{"compound": "Li4SO3H4", "space_group": "No. 6", "method": "PBEsol", "calculated band gap [eV]": 3.59}
{"compound": "intermetallic PdAuAg4", "space_group": "No. 12", "system": "(100) facet, 17.0 Å film", "method": "HSE12", "calculated band gap [eV]": 0.00}
{"compound": "intermetallic Mg4Zr4ZnCd", "space_group": "No. 65", "method": "HSE06", "calculated band gap [eV]": 0.00}
{"compound": "NbNiSi (niobium nickel silicide)", "space_group": "No. 129", "system": "(100) facet, 3.5 Å film", "method": "HSE06", "calculated band gap [eV]": 0.00}
{"compound": "intermetallic La3Cu2Zn7", "space_group": "No. 12", "system": "(100) facet, 13.2 Å film", "method": "HSE12s", "calculated band gap [eV]": 0.00}
{"compound": "Al3GaSb2As2", "space_group": "No. 35", "method": "rSCAN", "calculated band gap [eV]": 0.75}
{"compound": "intermetallic CoCu2Al2", "space_group": "No. 107", "method": "HSE06", "calculated band gap [eV]": 0.00}
{"compound": "Bi2Sb2Te3", "space_group": "No. 166", "system": "(11-20) facet, 6.6 Å film", "method": "HSE06", "calculated band gap [eV]": 0.00}
{"compound": "Sc5Ru4Au", "space_group": "P4/mmm", "method": "WC", "calculated band gap [eV]": 0.00}
{"compound": "Hf5Te4 (hafnium telluride)", "space_group": "No. 87", "system": "(110) facet, 22.5 Å film", "method": "PBEsol", "calculated band gap [eV]": 0.00}
{"compound": "Y2TeSe", "space_group": "P63/mmc", "system": "(11-20) surface, 8.2 Å film", "method": "r2SCAN", "calculated band gap [eV]": 0.00}
{"compound": "ScAlGe (scandium aluminum germanide)", "system": "(100) slab, about 8 Å thick (on the ordered crystal's own axes), with Tl for the outermost Al", "method": "r2SCAN", "calculated band gap [eV]": 0.00}
{"compound": "Hf4ZrSe10 (hafnium zirconium selenide)", "space_group": "No. 12", "method": "r²SCAN+D3(BJ)", "calculated band gap [eV]": 0.77}
{"compound": "Sn2Ge3SeTe4", "space_group": "No. 44", "method": "TM", "calculated band gap [eV]": 0.00}
{"compound": "BeTl2SiTe4", "space_group": "No. 121", "system": "(100) facet, 4.2 Å film", "method": "HISS+SOC", "calculated band gap [eV]": 0.73}
{"compound": "intermetallic Co4PdPt2Mn2", "space_group": "No. 12", "method": "HISS", "calculated band gap [eV]": 0.00}
{"compound": "Rb2MnHgCl6 (rubidium manganese mercury chloride)", "space_group": "No. 225", "method": "LDA", "remark": "not the ground state; doubtful: the gap is so narrow that the bands may be crossed or inverted", "calculated band gap [eV]": 0.07}
{"compound": "InAl3P3Sb", "space_group": "R3m", "system": "(11-20) surface, 8.1 Å film", "method": "r²SCAN+D3(BJ)", "calculated band gap [eV]": 1.30}
{"compound": "intermetallic Ba4SrAu", "space_group": "No. 11", "system": "(110) facet, 10.6 Å film", "method": "HISS", "calculated band gap [eV]": 0.00}
{"compound": "Te2As2S", "space_group": "No. 2", "system": "freestanding sheet, 2 layers", "method": "HISS", "calculated band gap [eV]": 0.71}
{"compound": "Ti2GaC MAX phase", "space_group": "No. 194", "system": "(11-20) facet, 4.6 Å film", "method": "PBEsol", "calculated band gap [eV]": 0.00}
{"compound": "intermetallic MoCr4", "space_group": "No. 87", "system": "(101) facet, 10.6 Å film", "method": "LDA", "calculated band gap [eV]": 0.00}
{"compound": "PdNi2Sn4", "space_group": "C2/m", "system": "(001) surface, 10.1 Å film", "method": "r2SCAN", "calculated band gap [eV]": 0.00}
{"compound": "Ni2Pd2Au3In2", "space_group": "Cm", "method": "SOGGA", "calculated band gap [eV]": 0.00}
{"compound": "ScRu3Sn2", "space_group": "P-3m1", "system": "(10-10) surface, 3.9 Å film", "method": "HSE06", "calculated band gap [eV]": 0.00}
{"compound": "intermetallic Au3In2Bi", "space_group": "No. 63", "system": "(010) facet, 7.7 Å film", "method": "LDA", "calculated band gap [eV]": 0.00}
{"compound": "AgZn2AlSe4 (silver zinc aluminum selenide)", "space_group": "No. 121", "system": "(100) facet, 8.6 Å film", "method": "HSE06", "calculated band gap [eV]": 2.04}
{"compound": "MoSeTe", "space_group": "No. 58", "system": "freestanding sheet, 3 layers", "method": "LDA", "calculated band gap [eV]": 0.98}
{"compound": "FeNi2", "space_group": "Cmcm", "method": "PBEsol", "calculated band gap [eV]": 0.00}
{"compound": "RbLi2F3 (rubidium lithium fluoride)", "space_group": "No. 139", "system": "(100) facet, 7.7 Å film", "method": "PBEsol", "calculated band gap [eV]": 5.85}
{"compound": "intermetallic ZrAgAl", "space_group": "No. 63", "method": "HISS", "calculated band gap [eV]": 0.00}
{"compound": "Cu2O (cuprous oxide)", "space_group": "No. 224", "method": "r2SCAN", "calculated band gap [eV]": 0.79, "expt.": "band gap = 2.17 eV (cubic, 298 K)"}